Simulation summary

Task: estimate the r2SCAN result for rhombohedral PdNiO2 [#166] ((0001)-plane biaxial strain: -0.5%).
Answer: unit-cell edge length a 2.844 Å, c lattice constant 17.96 Å, ρ 7.805 g/cm3, average nearest-neighbor distance ⟨dNN⟩ 1.939 Å, shortest Ni–X distance (X in the first shell) 1.917 Å and distance from Ni to its farthest first-shell neighbor 1.917 Å

Q: What does optB88-vdW give for tetragonal Ag2ZnI4 [#111] (remark: without LO-TO splitting)?
A: The top zone-centre optical mode is 172 cm-1.